Computed values

| crystal | symmetry | functional | result |
|---|---|---|---|
| strontium gadolinium oxide Sr$_{2}$GdO$_{4}$ | Pbam | DFT-HSE06 | hole density of states mass 3.4 m_e; effective density of valence states at 300 K 1.6e+20 per cm³ |
| gamma-Zr(H$_{2}$PO$_{4}$)(PO$_{4}$)·2H$_{2}$O | - | r2SCAN+rVV10 | hole density of states mass 7.5 m_e; effective density of valence states at 300 K 5.2e+20 per cm³; distance to the next valence band 0.02 eV |
| mercury palladium selenide HgPdSe$_{2}$ | C2/m | r2SCAN+rVV10 | hole density of states mass 1.6 m_e; effective density of valence states at 300 K 5.3e+19 per cm³; distance to the next valence band 0.37 eV |
| NiSbO2I | P21/m | r2SCAN+U+rVV10 | hole density of states mass 2.8 m_e; effective density of valence states at 300 K 1.2e+20 per cm³; distance to the next valence band of its spin 0.24 eV |